Calculated properties

Q: What does r²SCAN+rVV10 give for hexagonal Y3Zr2Sb3 in P63/mcm?
A: The E_f is -1.0 eV/atom.

Task: estimate the r2SCAN meta-GGA result for LaAg7Ga5 in Imm2.
Answer: E_f -0.2 eV/atom

Q: What does r2SCAN meta-GGA give for tetragonal La3Fe2N6 in I4/mmm?
A: The E_f is -0.9 eV/atom.

Q: What does r²SCAN+rVV10 give for tetragonal K4Ru2OBr10 in I4/mmm?
A: The E_f is -1.2 eV/atom.

Task: estimate the r2SCAN meta-GGA result for orthorhombic La2IrSn in Cmcm.
Answer: E_f -0.8 eV/atom

Q: What does r2SCAN meta-GGA give for monoclinic Pd2CuAu4 in C2/m?
A: The E_f is -0.1 eV/atom.

Q: What does r²SCAN+rVV10 give for monoclinic RbTc3Br10 in C2/m?
A: The E_f is -0.7 eV/atom.

Q: What does r²SCAN+U give for monoclinic K2TlUBr6 in C2/m?
A: The E_f is -1.7 eV/atom.

Task: estimate the r²SCAN+U result for monoclinic Cs3LiFeO4 in Cc.
Answer: E_f -1.6 eV/atom

Q: What does r2SCAN meta-GGA give for monoclinic NaLiRhO3 in C2/m?
A: The E_f is -1.5 eV/atom.

Q: What does r²SCAN+U give for trigonal KMnScF6 in P-31c?
A: The E_f is -3.6 eV/atom.

Task: estimate the r2SCAN meta-GGA result for Ni6IrCu in P4/mmm.
Answer: E_f 0.0 eV/atom

Q: What does r2SCAN meta-GGA give for orthorhombic MnFeGa in Pnma?
A: The E_f is -0.1 eV/atom.

Q: What does r²SCAN+rVV10 give for triclinic C6H13Cl2CoN5O4 in P-1?
A: The E_f is -0.5 eV/atom.

Q: What does r2SCAN meta-GGA give for cubic NpS in Fm-3m?
A: The E_f is -2.0 eV/atom.

Task: estimate the r2SCAN meta-GGA result for monoclinic KEr(NH2)4 in C2/c.
Answer: E_f -0.6 eV/atom